Simulation summary

GdY3O6 [#5] / r²SCAN and HSE06 / highest polar longitudinal optical phonon frequency: 624 cm^-1
RbCaSb [#129] / r²SCAN and r²SCAN+rVV10 / highest polar longitudinal optical phonon frequency: 199 cm^-1
La2ZnNiO6 [#148] / r²SCAN+U / highest polar longitudinal optical phonon frequency: 656 cm^-1
Ni2CrO2(BO3) [#55] / r²SCAN+U and HSE06 / highest polar longitudinal optical phonon frequency: 1357 cm^-1